Compound, Space group, Case, Method, Remark, Result
1T-HfSe2, P-3m1, +0.75% shear strain between [11-20] and [0001], optB88-vdW, without LO-TO splitting, top optical phonon 206 cm-1
Ge₁₅Si, P3m1, +1% biaxial strain in the (0001) plane, DFT-PBEsol, -, "mean in-plane stress, positive in tension 1.497 GPa"
S₃SeSnZr, P3m1, -, PBE+D3(BJ), -, density 4.645 g/cm³; mean distance to the nearest neighbour 2.596 Å; lattice constant a 3.689 Å; lattice constant c 11.68 Å; mean distance from the Sn site to its 6 nearest neighbours 2.639 Å
AsB₂N, P-4m2, -, rSCAN, -, theoretical smallest direct gap 0.165 eV